{"formula": "wurtzite gallium nitride", "sg": "P63mc", "case": "Ga-site Cr", "xc": "r²SCAN", "Bader charge on Cr for defect charge state q = +3 [e]": 1.90, "Bader charge on Cr for defect charge state q = +2 [e]": 1.83, "Bader charge on Cr for defect charge state q = +1 [e]": 1.75, "Bader charge on Cr for defect charge state q = 0 [e]": 1.60}
{"formula": "indium gallium zinc oxide", "sg": "R3m", "case": "Zn-site Cr", "xc": "r²SCAN", "Bader charge on Cr for defect charge state q = +4 [e]": 2.23, "Bader charge on Cr for defect charge state q = +3 [e]": 2.14, "Bader charge on Cr for defect charge state q = +2 [e]": 2.02, "Bader charge on Cr for defect charge state q = +1 [e]": 1.83}
{"formula": "cubic SrTiO3", "sg": "Pm-3m", "case": "Cr on Ti's site", "xc": "r²SCAN", "Bader charge on Cr for defect charge state q = +2 [e]": 2.29, "Bader charge on Cr for defect charge state q = +1 [e]": 2.21, "Bader charge on Cr for defect charge state q = 0 [e]": 2.08, "Bader charge on Cr for defect charge state q = -1 [e]": 1.88}
{"formula": "ScAl7N8", "sg": "Cm", "case": "Cr on Al's site, an ordered alloy, on the 2a site with 4 N neighbours at a mean 1.91 Å", "xc": "r²SCAN", "Bader charge on Cr for defect charge state q = +3 [e]": 1.90, "Bader charge on Cr for defect charge state q = +2 [e]": 1.84, "Bader charge on Cr for defect charge state q = +1 [e]": 1.75, "Bader charge on Cr for defect charge state q = 0 [e]": 1.58, "Bader charge on Cr for defect charge state q = -1 [e]": 1.28, "Bader charge on Cr for defect charge state q = -2 [e]": 0.87}